Calculated properties

At the r2SCAN ΔSCF level, an In atom (neighbours O at 2.08, 2.08, 2.12, 2.13 and 2.34 Å; nearest metal In at 2.94 Å; 2.32 Å from the defect) at an O vacancy (charge +2; the missing O was bonded to 3 In; nearest metals In at 2.3 Å, In at 2.4 Å, In at 2.8 Å, In at 3.6 Å and In at 3.6 Å) in amorphous In-Ga-Zn oxide (In:Ga:Zn = 4:1:1) (remark: not checked against measurements; a learned potential made the glass; includes a lasting rearrangement of the glass; without the cell's charged background, about 0.2 eV higher per unit of positive charge) shows an In 3d binding energy relative to the average for indium in the defect-free film of 0.56 eV.
According to LAK ΔSCF on r2SCAN geometries, an In atom (neighbours O at 2.08, 2.13, 2.17, 2.19, 2.42 and 2.44 Å; nearest metal In at 3.27 Å; 2.18 Å from the defect) at an O vacancy (charge +2; the missing O was bonded to 4 In; nearest metals In at 2.1 Å, In at 2.2 Å, In at 2.4 Å, In at 2.6 Å and In at 3.5 Å) in amorphous In-Ga mixed oxide with a molar In-to-Ga ratio of 3:1 (remark: not checked against measurements; a learned potential made the glass; the structure isn't a minimum in HSE06; without the cell's charged background, about 0.2 eV higher per unit of positive charge) has an In 3d binding energy relative to the average for indium in the defect-free film of 0.37 eV.
At the r2SCAN ΔSCF level, an In atom (with a share of the trapped electrons; neighbours O at 2.11, 2.13 and 2.25 Å; nearest metal In at 2.80 Å; 1.73 Å from the defect) at an O vacancy (charge 0; the missing O was bonded to 3 In; nearest metals In at 1.7 Å, In at 2.3 Å, In at 2.5 Å, In at 3.0 Å and In at 3.2 Å) in amorphous In-Zn oxide (In:Zn = 2:1) (remark: not checked against measurements; a learned potential made the glass; the structure isn't a minimum in HSE06) shows an In 3d binding energy relative to the average for indium in the defect-free film of -0.01 eV.
According to PBEsol ΔSCF on r2SCAN geometries, N on O's site next to Ti on In's site in bixbyite In2O3 (Ia-3) (charge 0, on the In site with 6 O at 2.13 to 2.23 Å, atom: In with 5 O at 2.14 to 2.24 Å and 1 N at 2.24 Å, 2.2 Å from the defect) (remark: such values missed their lab check, which had only other elements) has an In 3d binding energy shift with respect to the corresponding site in the pristine bulk of -0.20 eV and an In 3d XPS chemical shift vs. the mean of all indium sites in the defect-free crystal of -0.19 eV.
At the PBEsol ΔSCF on HSE06 geometries level, an In atom (bonded to 5 O at 2.11 to 2.47 Å and 1 N at 2.17 Å; bonded to the added N; 0.6 Å into the amorphous Al2O3 from the interface) at an O vacancy with added N (charge +4; spin moment 1 μB; 1.5 Å into the amorphous Al2O3 from the interface) in a stack of a-Al2O3 on a-InGaZnO4 (remark: atoms' shifts narrowly missed their lab check; one small model of the interface; the mean of any spin-split line; includes a wider rearrangement of the stack; an unsure alignment; atoms move off their sites) shows an In 3d core-level shift relative to the same atom in the defect-free structure of 0.51 eV.
At the LAK ΔSCF on r2SCAN geometries level, an In atom (neighbours O at 2.07, 2.10, 2.12, 2.30 and 2.32 Å; nearest metal In at 3.18 Å; 1.93 Å from the defect) at an O vacancy (charge +2; the missing O was bonded to 2 In and 1 Ga; nearest metals In at 1.9 Å, In at 2.3 Å, Ga at 2.6 Å, Ga at 3.1 Å and In at 3.2 Å) in amorphous In-Ga mixed oxide with a molar In-to-Ga ratio of 1:1 (remark: not checked against measurements; a learned potential made the glass; without the cell's charged background, about 0.2 eV higher per unit of positive charge) shows an In 3d binding energy relative to the average for indium in the defect-free film of 0.41 eV.
At the r2SCAN ΔSCF level, an In atom (with a share of the trapped electrons; neighbours O at 2.15, 2.24, 2.25 and 2.37 Å; nearest metal Ga at 2.76 Å; 2.87 Å from the defect) at interstitial H (charge -1; as a hydroxyl; nearest metals Zn at 2.4 Å, In at 2.6 Å, In at 2.7 Å, Ga at 2.9 Å and Zn at 2.9 Å) in amorphous In-Ga-Zn oxide (In:Ga:Zn = 1:1:2) (remark: not checked against measurements; a learned potential made the glass; it may ionize in a larger cell; metals trap two of the electrons, and in HSE06 such forms are almost never as stable as charge +1; includes a lasting rearrangement of the glass; without the cell's charged background, about 0.2 eV higher per unit of positive charge) shows an In 3d binding energy relative to the average for indium in the defect-free film of -0.41 eV.
According to HSE06 ΔSCF on r2SCAN geometries, an In atom (with a share of the trapped electrons; neighbours O at 2.27, 2.31 and 2.37 Å; nearest metal Zn at 3.00 Å; 2.82 Å from the defect) at interstitial H (charge -1; as a hydroxyl; nearest metals Ga at 2.3 Å, Zn at 2.4 Å, Zn at 2.5 Å, Zn at 2.6 Å and In at 2.6 Å) in a-InGaZnO4 (cooling rate 3 K/ps) (remark: not checked against measurements; a learned potential made the glass; it may ionize in a larger cell; metals trap two of the electrons, and in HSE06 such forms are almost never as stable as charge +1; without the cell's charged background, about 0.2 eV higher per unit of positive charge) has an In 3d binding energy relative to the average for indium in the defect-free film of -0.97 eV.
According to HSE06 ΔSCF on r2SCAN geometries, an In atom (with a share of the trapped electrons; neighbours O at 2.11, 2.17, 2.24, 2.26 and 2.34 Å; nearest metal In at 2.91 Å; 2.42 Å from the defect) at an O vacancy holding one H (charge -1; as H on metal; the missing O was bonded to 4 In; nearest metals In at 2.0 Å, In at 2.2 Å, In at 2.3 Å, In at 2.4 Å and Zn at 3.3 Å) in amorphous In-Zn oxide (In:Zn = 5:1) (remark: not checked against measurements; a learned potential made the glass; it may ionize in a larger cell; metals trap two of the electrons, and in HSE06 such forms are almost never as stable as charge +1; without the cell's charged background, about 0.2 eV higher per unit of positive charge) has an In 3d binding energy relative to the average for indium in the defect-free film of -0.49 eV.
At the HSE06 ΔSCF on r2SCAN geometries level, an In atom (neighbours O at 2.14, 2.17, 2.23, 2.26 and 2.35 Å; H at 1.85 Å; nearest metal Zn at 3.11 Å; 1.85 Å from the defect) at interstitial H (charge -1; as H on metal; nearest metals In at 1.8 Å, In at 2.0 Å, Ga at 3.2 Å, Zn at 3.3 Å and Ga at 3.5 Å) in amorphous InGaZnO_x (In/Ga/Zn molar ratio 3/1/1) (remark: not checked against measurements; a learned potential made the glass; usually not the lowest form at this charge; without the cell's charged background, about 0.2 eV higher per unit of positive charge) shows an In 3d binding energy relative to the average for indium in the defect-free film of -0.11 eV.
At the HSE06 ΔSCF on r2SCAN geometries level, an In atom (with a share of the trapped electrons; neighbours O at 2.16, 2.20, 2.28 and 2.30 Å; nearest metal Zn at 2.80 Å; 1.94 Å from the defect) at an O vacancy (charge 0; the missing O was bonded to 2 In and 2 Zn; nearest metals Zn at 1.5 Å, In at 1.9 Å, In at 2.0 Å, Zn at 2.9 Å and Zn at 3.5 Å) in amorphous InGaZnO_x (In/Ga/Zn molar ratio 5/1/3) (remark: not checked against measurements; a learned potential made the glass; the structure isn't a minimum in HSE06) shows an In 3d binding energy relative to the average for indium in the defect-free film of -0.18 eV.
At the HSE06 ΔSCF on r2SCAN geometries level, an In atom (neighbours O at 2.13, 2.17, 2.27 and 2.34 Å; H at 1.84 and 1.87 Å; nearest metal In at 2.96 Å; 1.81 Å from the defect) at an O vacancy holding two H (charge 0; as two H on metals; the missing O was bonded to 2 In and 1 Ga; nearest metals In at 1.8 Å, In at 2.1 Å, Ga at 2.9 Å, In at 3.2 Å and In at 3.5 Å) in amorphous InGaZnO_x (In/Ga/Zn molar ratio 10/1/1) (remark: not checked against measurements; a learned potential made the glass) shows an In 3d binding energy relative to the average for indium in the defect-free film of 0.06 eV.
At the PBEsol ΔSCF on HSE06 geometries level, an In atom (bonded to 5 O at 2.03 to 2.26 Å; 3.2 Å from the defect's centre; 0.2 Å into the amorphous InGaZnO4 from the interface) at an O vacancy (charge +2; 1.9 Å into the amorphous HfO2 from the interface) in a stack of a-HfO2 on a-InGaZnO4 (remark: atoms' shifts narrowly missed their lab check; one small model of the interface; includes a wider rearrangement of the stack; atoms move off their sites; the defect has rebonded away from its first site) shows an In 3d core-level shift relative to the same atom in the defect-free structure of 0.10 eV, an initial-state contribution to the In 3d core-level shift relative to the same atom without the defect of 0.09 eV and a final-state relaxation contribution to the In 3d BE shift vs. the same atom with no defect of 0.01 eV.
At the LAK ΔSCF on r2SCAN geometries level, an In atom (neighbours O at 2.09, 2.13, 2.16 and 2.45 Å; H at 1.74 Å; nearest metal Zn at 3.29 Å; 1.74 Å from the defect) at interstitial H (charge -1; as H on metal; nearest metals In at 1.7 Å, Zn at 2.7 Å, Zn at 2.9 Å, Ga at 3.3 Å and Ga at 3.8 Å) in amorphous InGaZnO_x (In/Ga/Zn molar ratio 2/3/1) (remark: not checked against measurements; a learned potential made the glass; usually not the lowest form at this charge; includes a lasting rearrangement of the glass; without the cell's charged background, about 0.2 eV higher per unit of positive charge) shows an In 3d binding energy relative to the average for indium in the defect-free film of -0.16 eV.
At the r2SCAN ΔSCF level, an In atom (with a share of the trapped electrons; neighbours O at 2.17, 2.19, 2.29 and 2.32 Å; nearest metal Zn at 2.57 Å; 4.3 Å from the defect) at interstitial H (charge -1; as a hydroxyl; nearest metals Zn at 2.3 Å, Ga at 2.3 Å, In at 2.5 Å, Ga at 2.8 Å and Ga at 3.0 Å) in amorphous InGaZnO_x (In/Ga/Zn molar ratio 1/4/1) (remark: not checked against measurements; a learned potential made the glass; metals trap two of the electrons, and in HSE06 such forms are almost never as stable as charge +1; without the cell's charged background, about 0.2 eV higher per unit of positive charge) shows an In 3d binding energy relative to the average for indium in the defect-free film of -0.53 eV.
At the LAK ΔSCF on r2SCAN geometries level, an In atom (with a share of the trapped electrons; neighbours O at 2.11, 2.21 and 2.22 Å; nearest metal Zn at 2.61 Å; 2.76 Å from the defect) at interstitial H (charge -1; as a hydroxyl; nearest metals In at 2.5 Å, In at 2.6 Å, In at 2.8 Å, In at 2.9 Å and In at 3.3 Å) in amorphous In-Zn mixed oxide with a molar In-to-Zn ratio of 1:2 (remark: not checked against measurements; a learned potential made the glass; metals trap two of the electrons, and in HSE06 such forms are almost never as stable as charge +1; includes a lasting rearrangement of the glass; without the cell's charged background, about 0.2 eV higher per unit of positive charge) shows an In 3d binding energy relative to the average for indium in the defect-free film of -0.03 eV.